Calculated properties

## ZrO2 [Pca21]
PBE results
energy relative to the fluorite structure: -47.18 meV/atom

## anatase HfO2
r²SCAN results
remark: doubtful: it includes the strain energy of another functional's geometry
energy relative to the fluorite structure: -67.09 meV/atom